Computed values

Within DFT-r2SCAN, GaHf3Zr3TaO16 in P1 is found to have a compression modulus of 201 GPa.
As measured, CSi (phase not stated) has a bulk modulus of 226 GPa (ceramic, ultrasonic pulse-echo). orthorhombic CSi in Pbca was studied in DFT-r2SCAN, where its compression modulus equals 212 GPa.
Within DFT-PBEsol, Ca2Ta2O6F in Fd-3m is found to have a compression modulus of 152 GPa.
Ni6PtO8 in Fm-3m was studied in r2SCAN+U, where its compression modulus equals 177 GPa.
Within DFT-r2SCAN, Ir3AlSi3 in P41212 is found to have a compression modulus of 164 GPa.
Within r2SCAN+U, orthorhombic Er2O5V in Pnma is found to have a compression modulus of 151 GPa.
monoclinic Al2CaO4 in P21 was studied in DFT-r2SCAN, where its compression modulus equals 86 GPa.
monoclinic O14Si4SrTa2 in Cm was studied in DFT-r2SCAN, where its compression modulus equals 97 GPa.
orthorhombic Ca2FeO6Os in Pna21 was studied in r2SCAN+U, where its compression modulus equals 174 GPa.
Within DFT-r2SCAN, cubic In3O4 in Fd-3m is found to have a compression modulus of 142 GPa.
hexagonal AsSc4Se3 in P63/mmc was studied in DFT-r2SCAN, where its compression modulus equals 87 GPa.
hexagonal BSb3Zr5 in P63/mcm was studied in DFT-PBEsol, where its compression modulus equals 131 GPa.
trigonal BeGaNS in P3m1 was studied in DFT-r2SCAN, where its compression modulus equals 139 GPa.
orthorhombic Nd2Te3 in Pnma was studied in r2SCAN+rVV10, where its compression modulus equals 55 GPa.
Within r2SCAN+rVV10, monoclinic As4BeCd in Pc is found to have a compression modulus of 61 GPa.
Within DFT-r2SCAN, rhombohedral C2LiN4Na3 in R-3 is found to have a compression modulus of 38 GPa.